With DFT (PBEsol), we obtain for BiO2 (dibismuth tetroxide) [C2/c, #15] (biaxial ε_∥ = +1.5%, (100) plane) a directional harmonic mean hole mass ⟨1/m_h*⟩⁻¹ of 1.807 m₀, a strain-induced change in total energy of 2.946 meV/atom and a mean in-plane stress σ_∥ (positive = tensile) of 2.511 GPa. Calculations on Y2BaS2 [I4/mmm, #139] with SevenNet-l3i5 (machine-learned potential) (remark: doubtful: it relaxed to a cell whose proportions differ from the given one's by over 8%) yield an E_f of -1.26 eV/atom. With PBE0, we obtain for InCd2LiSe4 [I-42m, #121] a computed E_g (direct) of 2.702 eV. Calculations on Ag2CoSnS4 [I-4] (-0.5% biaxial strain in the (001) plane) with DFT (PBEsol) yield a V/N of 21.4 Å³/atom. With rSCAN, we obtain for Bi3SbSe2Te4 [Pm, #6] (remark: doubtful: it includes the strain energy of another functional's geometry) an E_f of -0.29 eV/atom. With r2SCAN meta-GGA, we obtain for In5RuU [P4/mmm, #123] (remark: not the ground state) a DOS within ~0.2 eV of E_F of 0.785 states/eV per atom, a spin polarization ratio near the Fermi energy of 46.57 % and a highest spin moment of any atom of 2.606 μB. Calculations on PbInYCl6 [P312, #149] with HSE06 hybrid DFT yield a mass density of 3.311 g cm⁻³, a mean nearest-neighbour distance of 2.744 Å, a cell parameter a of 7.303 Å, a c of 6.770 Å and a ⟨d⟩ from the Y site to its 6 NNs of 2.647 Å. Calculations on AuPt5 [Cmmm, #65] with DFT (PBEsol) yield an E_f of 0.04 eV/atom. Calculations on Ga3Co4Mg [P4/mmm, #123] with HSE06 hybrid DFT yield an elastic tensor component C33 of 303.0 GPa, an elastic tensor component C44 of 127.1 GPa, a ν (Hill average) of 0.235, an aggregate compressional wave velocity V_P of 6.298 km s⁻¹, a polycrystalline shear wave velocity of 3.706 km s⁻¹ and a Debye temperature from elastic constants of 538.5 K. With HSE06 hybrid DFT, we obtain for scheelite-type lutetium vanadate [I41/a, #88] (uniaxial [110] strain of +1%) a computed band gap of 4.09 eV. When unstrained LuVO4 (I41/amd) is measured, the band gap is 3.8 eV (single crystal). Calculations on In2Au3Pd2Ni2 [P-1, #2] (P-1 ordering, 43% unlike pairs) with r2SCAN meta-GGA yield a V/N of 15.9 Å³/atom. Calculations on Pb3SnCo8Mn4 [Pm-3m, #221] (uniaxial [001] strain of +1.6%) with SCAN+rVV10 yield a DOS within ~0.4 eV of E_F of 0.620 states/eV per atom, a spin polarization ratio near the Fermi energy of -15.85 % and a highest spin moment of any atom of 3.623 μB. Calculations on BaCs2ClI3 [Immm, #71] with mBJ (remark: doubtful) yield a directional harmonic mean hole mass ⟨1/m_h*⟩⁻¹ of 4.029 m₀. Calculations on MoBaAsO6 [P-31c, #163] with OFR2 (remark: doubtful: it includes the strain energy of another functional's geometry) yield a total-energy difference E − E(ordered P312) of -0.499 meV/atom. Calculations on AlK3P2 [C2/c, #15] with r2SCAN meta-GGA (remark: doubtful) yield a directional harmonic mean hole mass ⟨1/m_h*⟩⁻¹ of 1.969 m₀. Calculations on Fe2CoMn [P4/mmm, #123] (uniaxial [001] strain of +1.5%) with MACE-MPA-0 (machine-learned potential) yield a strain-induced change in total energy of 0.894 meV/atom and a uniaxial stress (tension positive) of 1.598 GPa. Calculations on HgSn2Pb2Te5 [P1, #1] with PET-OMAD-S (machine-learned potential) yield a G_H of 15.60 GPa, a VRH Young's modulus of 41.53 GPa, a ν (Hill average) of 0.331, an aggregate compressional wave velocity V_P of 2.787 km s⁻¹, a polycrystalline shear wave velocity of 1.401 km s⁻¹ and a Debye temperature from elastic constants of 148.7 K. With DFT-LDA, we obtain for AsS [P-3m1] (remark: doubtful: it relaxed to a cell whose proportions differ from the given one's by over 8%) an E_f of -0.20 eV/atom. In experiments on AsS (α, realgar, P21/c), the formation enthalpy is -31.8 kJ/mol (298.15 K). Calculations on C2N2Te2 [P212121] (at 2 GPa) with PET-OMAD-S+D3(BJ) (machine-learned potential) yield a V/N of 19.3 Å³/atom. Calculations on Sc2BaS4O12 [P-1, #2] (using the BaSc2Se4O12 cell parameters) with DFT (PBEsol) yield an average electron effective mass of 1.39 m₀. With DFT-LDA, we obtain for SnZn3Ir4 [I4/mmm, #139] a bulk modulus K of 249 GPa. Calculations on Cu2BaGe [P63/mmc, #194] with r2SCAN meta-GGA yield a V/N of 22.0 Å³/atom. With DFT (PBEsol), we obtain for Mn2IrCo2PtAl2 [P-4m2] a magnetic moment per atom of 1.13 μB per atom. With DFT (PBEsol), we obtain for Mo2TaB2 [P4/mbm, #127] a V/N of 11.6 Å³/atom.